Task: estimate the r2SCAN result for Zr2N2Te (Immm) (+3% biaxial strain in the (001) plane).
Answer: median optical excitation energy 4.135 eV, strain energy per atom 26.47 meV/atom and average in-plane stress (σ<sub>xx</sub> + σ<sub>yy</sub>)/2 (tensile > 0) 7.084 GPa